{"formula": "MgTaCoOs", "sg": "F-43m", "xc": "r²SCAN", "ΔH_f [eV per atom]": -0.18}
{"formula": "Y₈C₃N", "sg": "R3̄m", "xc": "r2SCAN+rVV10", "surface energy γ of the lowest-energy face in its most stable termination [J m⁻²]": 0.96, "work function of the most stable termination of the lowest-energy surface [eV]": 3.82}
{"formula": "FePt₈ (301) surface", "sg": "I4/mmm", "case": "slab: large", "xc": "RPBE", "adsorption energy of atomic hydrogen at the GGA-RPBE level [eV]": -0.35, "adsorption energy of atomic oxygen at the GGA-RPBE level [eV]": 1.15, "ΔE_H* − ΔE_O* (RPBE) [eV]": -1.50}
{"formula": "Fe₂Cr₂O₉ (001) surface", "sg": "C2/c", "xc": "r2SCAN+U+rVV10", "ionization potential [eV]": 8.48}
{"formula": "BaAl₂O₄", "sg": "P6₃22", "xc": "r²SCAN", "theoretical density [g/cm³]": 4.07, "energy relative to competing phases [meV atom⁻¹]": -20, "cohesive energy [eV per atom]": 6.26, "measured": "BaAl2O4 (P63): density = 3.99 g/cm³"}
{"formula": "Bi5CuMo4O20", "sg": "C2/c", "xc": "r²SCAN", "ΔH_f [eV per atom]": -1.71}
{"formula": "Bi₂TeO₆", "sg": "P4₂/mnm", "xc": "r²SCAN", "theoretical density [g/cm³]": 7.98, "energy relative to competing phases [meV atom⁻¹]": 86, "cohesive energy [eV per atom]": 3.83}
{"formula": "AlOsNCl₆", "sg": "Pc", "xc": "evGW0 from r2SCAN", "smallest direct gap from eigenvalue self-consistent GW0 [eV]": 5.14}
{"formula": "LaI₂Cl (100) surface", "sg": "P2₁/m", "xc": "r2SCAN+rVV10", "ionization potential [eV]": 6.90}
{"formula": "RbSc₂Hf₅N₈", "sg": "R3̄m", "xc": "r²SCAN", "volume per atom [Å^3/atom]": 12.6}
{"formula": "Rb₂Ir₃Pt₇Si₅", "sg": "C2", "xc": "GGA-PBEsol", "shear modulus G [GPa]": 29, "Young's modulus [GPa]": 83}
{"formula": "Tl₃Sc₅O₁₂", "sg": "R3", "xc": "r²SCAN", "net magnetization [μ_B/atom]": 0.00}
{"formula": "Hf₂TaO₅N", "sg": "P2₁/c", "xc": "HSE", "calculated bandgap [eV]": 4.48}
{"formula": "Mg₂ZrSn₂Se₈", "sg": "P2₁2₁2₁", "case": "point defect Cuᵢ", "xc": "r²SCAN", "remark": "may include the filling of a band", "binding energy of a single interstitial Cu atom [eV]": 0.12}
{"formula": "Cd₃TeSe₂ (100) surface", "sg": "I4̄m2", "xc": "r2SCAN+rVV10", "surface formation energy [J m⁻²]": 0.43}
{"formula": "Cu₃ScS₃", "sg": "P6₃/mmc", "xc": "r²SCAN", "ΔH_f [eV per atom]": -0.87}
{"formula": "Hf(CN₂)₂", "sg": "P4₂/mnm", "case": "point defect Heᵢ", "xc": "r²SCAN", "total magnetic moment of the cell with one extra He atom relative to the pristine cell [μ_B]": 0.00}
{"formula": "Mg3TeSe2", "sg": "P-3m1", "xc": "r²SCAN", "net magnetization [μ_B/atom]": 0.00}
{"formula": "PtAuTiTe6", "sg": "P312", "xc": "r2SCAN+D4", "volume per atom [Å^3/atom]": 26.6}
{"formula": "Mg₄SbTe₂I", "sg": "I4̄2m", "xc": "r2SCAN+rVV10", "net magnetization [μ_B/atom]": 0.00}
{"formula": "Al₇RuWSi₁₅O₄₂(O₂)₃", "sg": "P1", "xc": "r2SCAN+rVV10", "ΔH_f [eV per atom]": -2.78}
{"formula": "IrGe₂", "sg": "P2/m", "xc": "r²SCAN", "net magnetization [μ_B/atom]": 0.00}
{"formula": "BaIn₂SiS₆ (112̄0) surface", "sg": "P3₁", "case": "against: water", "xc": "band alignment (HSE06, as a correction to r2SCAN+rVV10)", "remark": "from the mean of two faces 0.3 eV apart", "energy difference E_C − E(H⁺/H₂) at pH 7 (HSE06, vacuum scale) [eV]": 0.89, "HSE06 driving force for water oxidation at pH 7 [eV]": 1.23, "minimum HSE06 band-edge margin of the lowest-energy surface for straddling the water redox potentials at neutral pH [eV]": 0.89}
{"formula": "PdPt₃As₅P₃", "sg": "R3", "xc": "r²SCAN", "shear modulus G [GPa]": 102, "Young's modulus [GPa]": 252}